Calculated properties

Within r²SCAN+D3(BJ)-ATM+SOC, triclinic C$_{14}$H$_{4}$Cl$_{6}$N$_{4}$ (space group P-1, No. 2) is found to have a formation energy of -0.1 eV/atom.
Within HSE06 hybrid DFT, CdHg3Zn4Se8 (space group P3m1) is found to have a formation energy of -0.6 eV/atom.
Within GAM, orthorhombic CaPdSn$_{4}$ intermetallic (space group Cmcm, No. 63) (remark: doubtful: it includes the strain energy of another functional's geometry) is found to have a formation energy of -0.2 eV/atom.
monoclinic SrAg$_{2}$GeS$_{3}$Se (space group P2, No. 3) was studied in PET-MAD-S 1.6 (machine-learned potential), where its formation energy equals -0.9 eV/atom.
Within DFT (PBEsol), trigonal BaHfSb$_{2}$O$_{8}$ (space group P-3m1, No. 164) is found to have a formation energy of -2.1 eV/atom.
Within PET-OMat-S (machine-learned potential), monoclinic TiMo$_{4}$Co intermetallic (space group C2/m, No. 12) is found to have a formation energy of 0.0 eV/atom.
tetragonal YbZnSbF (space group P4/nmm, No. 129) was studied in DFT (PBEsol), where its formation energy equals -1.9 eV/atom.
Within MACE-MPA-0 (machine-learned potential), tetragonal YRh$_{2}$Al$_{2}$ intermetallic (space group I4/mmm, No. 139) is found to have a formation energy of -0.9 eV/atom.
tetragonal Ba$_{2}$Mo$_{2}$PO$_{5}$ (space group P4/mmm, No. 123) was studied in DFT-LDA (remark: doubtful: it includes the strain energy of another functional's geometry), where its formation energy equals -2.3 eV/atom.
Within SevenNet-0 (machine-learned potential), orthorhombic MgCrFe$_{2}$B$_{4}$ (magnesium chromium iron boride) (space group Pmmm, No. 47) is found to have a formation energy of -0.4 eV/atom.
Within DFT-LDA, tetragonal Tl$_{2}$TeCl$_{4}$Br$_{2}$ (space group I4/mmm, No. 139) is found to have a formation energy of -0.9 eV/atom.
orthorhombic SrPbOSe$_{2}$ (space group Pnma, No. 62) was studied in r2SCAN meta-GGA, where its formation energy equals -1.3 eV/atom.